## Pd2CuSn (P4/mmm), neutral Sn vacancy (V(Sn)), cell size N_atoms = 32
r²SCAN results
average nearest-neighbor outward relaxation at the defect site: -0.051 angstrom
maximum change in position of a host atom: 0.096 angstrom

## MgZnIn4O8 (R3m), neutral O vacancy (V(O)) (next to 3 In and 1 Zn), cell size N_atoms = 28
HSE results
average nearest-neighbor outward relaxation at the defect site: 0.003 angstrom
maximum change in position of a host atom: 0.185 angstrom

## NbOBrI2 (C2), neutral O vacancy (V(O)), cell size N_atoms = 30
r²SCAN+D3(BJ) results
average nearest-neighbor outward relaxation at the defect site: 0.209 angstrom
maximum change in position of a host atom: 0.392 angstrom

## HfPtS2Se2 (P3m1), neutral S-on-Se antisite (S(Se)) (next to 3 Hf), cell size N_atoms = 24
r²SCAN+D3(BJ) results
average nearest-neighbor outward relaxation at the defect site: -0.021 angstrom
maximum change in position of a host atom: 0.021 angstrom

## C14 TaV2, neutral vanadium vacancy (Vac(V)) (6-fold site), cell size N_atoms = 36
r²SCAN results
average nearest-neighbor outward relaxation at the defect site: -0.181 angstrom
maximum change in position of a host atom: 0.188 angstrom

## Y4RuIr2 (R-3m), neutral Y-on-Ir antisite (Y(Ir)), cell size N_atoms = 28
r²SCAN results
average nearest-neighbor outward relaxation at the defect site: 0.218 angstrom
maximum change in position of a host atom: 0.439 angstrom

## LiNi2IO6 (R3), neutral Ni vacancy (site 1 of 2), 40-atom cell
r²SCAN results
average nearest-neighbor outward relaxation at the defect site: 0.095 angstrom
maximum change in position of a host atom: 0.381 angstrom

## Ti3Cu2Al (P4/mmm), neutral Ti-on-Al antisite (Ti(Al)), cell size N_atoms = 24
r²SCAN results
average nearest-neighbor outward relaxation at the defect site: 0.001 angstrom
maximum change in position of a host atom: 0.029 angstrom

## Mn7P4 (P-6m2), neutral Mn vacancy (11-fold site), 33-atom cell
GGA-PBEsol results
average nearest-neighbor outward relaxation at the defect site: -0.030 angstrom
maximum change in position of a host atom: 0.095 angstrom

## U3Si2C2 (I4/mmm), neutral U vacancy (18-fold site), 35-atom cell
GGA-PBEsol results
remark: doubtful: the result may have an error that comes from the set-up or the analysis
average nearest-neighbor outward relaxation at the defect site: 0.129 angstrom

## MgPb2Sn2Se5 (Imm2), neutral Sn vacancy (V(Sn)) (site 2 of 2), cell size N_atoms = 30
r²SCAN results
average nearest-neighbor outward relaxation at the defect site: 0.126 angstrom
maximum change in position of a host atom: 0.303 angstrom

## YScTe (P4/nmm), neutral Sc vacancy (V(Sc)), cell size N_atoms = 24
r²SCAN results
average nearest-neighbor outward relaxation at the defect site: -0.125 angstrom
maximum change in position of a host atom: 0.315 angstrom

## LaAg3Sb2 (P-3m1), neutral La-on-Ag antisite (6-fold site), 36-atom cell
r²SCAN results
average nearest-neighbor outward relaxation at the defect site: 0.279 angstrom
maximum change in position of a host atom: 0.324 angstrom

## Fe2NiGa (P4/mmm), neutral Ga vacancy (V(Ga)), cell size N_atoms = 32
GGA-PBEsol results
average nearest-neighbor outward relaxation at the defect site: -0.050 angstrom
maximum change in position of a host atom: 0.052 angstrom

## Ba2RuRhGe2 (P-4m2), neutral Rh-on-Ru antisite (Rh(Ru)), cell size N_atoms = 24
GGA-PBEsol results
average nearest-neighbor outward relaxation at the defect site: 0.030 angstrom
maximum change in position of a host atom: 0.032 angstrom

## ScRh6As4 (P-6m2), neutral Rh vacancy (V(Rh)) (4-fold site), cell size N_atoms = 33
r²SCAN results
average nearest-neighbor outward relaxation at the defect site: -0.109 angstrom
maximum change in position of a host atom: 0.173 angstrom

## Zr2Nb2Pd (I4/mmm), neutral Pd vacancy (V(Pd)), cell size N_atoms = 25
r²SCAN results
average nearest-neighbor outward relaxation at the defect site: -0.039 angstrom
maximum change in position of a host atom: 0.052 angstrom

## YF3 (P-3c1), neutral F vacancy (V(F)) (next to 6 F and 3 Y), cell size N_atoms = 24
r²SCAN results
average nearest-neighbor outward relaxation at the defect site: -0.323 angstrom
maximum change in position of a host atom: 0.462 angstrom

## YRhAl4Ge2 (R-3m), neutral Rh-on-Ge antisite, 32-atom cell
r²SCAN results
average nearest-neighbor outward relaxation at the defect site: -0.071 angstrom
maximum change in position of a host atom: 0.079 angstrom

## Li2RhGa (F-43m), neutral Rh vacancy (V(Rh)), cell size N_atoms = 32
r²SCAN results
average nearest-neighbor outward relaxation at the defect site: -0.032 angstrom
maximum change in position of a host atom: 0.216 angstrom

## Ge3Si2 (C2/c), neutral Ge-on-Si antisite (Ge(Si)) (next to 4 Ge), cell size N_atoms = 50
r²SCAN results
average nearest-neighbor outward relaxation at the defect site: 0.040 angstrom
maximum change in position of a host atom: 0.040 angstrom

## YPtAu2 (I-4m2), neutral Pt-on-Au antisite (Pt(Au)) (site 1 of 2), cell size N_atoms = 36
r²SCAN results
average nearest-neighbor outward relaxation at the defect site: -0.022 angstrom
maximum change in position of a host atom: 0.061 angstrom

## filled β-manganese Mo3Co2N, neutral Mo vacancy (V(Mo)), cell size N_atoms = 24
r²SCAN results
average nearest-neighbor outward relaxation at the defect site: -0.027 angstrom
maximum change in position of a host atom: 0.132 angstrom

## Ba8Pt3Pd2 (C2/m), neutral Pt vacancy (V(Pt)) (site 1 of 2), cell size N_atoms = 26
r²SCAN results
average nearest-neighbor outward relaxation at the defect site: 0.111 angstrom
maximum change in position of a host atom: 0.179 angstrom